* otherwise H-covered Si(110), band of the bend of SiH bonded to three Si (the lower in wavenumber of 2 such; one mode per cell) at the reacting site before the step SiH3CH3(g) → SiH2CH3* + H* (at two bonded surface atoms (bare Si and bare Si)), 1.3 nm² cell: rev-vdW-DF2 harmonic wavenumber 568 cm-1
* α-cristobalite SiO2(101) with 4.9 single silanols per nm², band of the C-C stretch of CH bonded to two C and Hf (mixed with the skeletal bend at HfH bonded to five C, N and O; the lower in wavenumber of 2 such; one mode per cell) at the reacting site after the step O-Hf(C5H5)(NMe2)2* → O-HfH(C5H5)(NMe2)* + MeN=CH2 (earlier: HfCp(NMe2)3 binds at O-H and loses NMe2 as HNMe2), 1.6 nm² cell: r2SCAN+rVV10 (remark: such values missed their lab check in r2SCAN+rVV10; the product may have lower forms) harmonic wavenumber 1149 cm-1, harmonic wavenumber with D in place of H 1089 cm-1